First-principles data

Formula; System; Method; Remark; Energy of the heaped or upright form less the flat-lying form [eV]
supported Ru cluster of 4 atoms on α-SiO₂(101) (cristobalite) with 4.9 single SiOH/nm²; unreacted with the surface; r2SCAN+rVV10; "this method missed its lab check; rests on an intact structure that is metastable against reacting with the surface; the flat form isn't level"; -0.31
6-atom Sb cluster on H-passivated Si(111) with one H per surface Si atom; unreacted with the surface; DFT-PBEsol; "the same calculation in r2SCAN+rVV10 missed its lab check; rests on an intact structure that is metastable against reacting with the surface; the flat form isn't level"; -1.98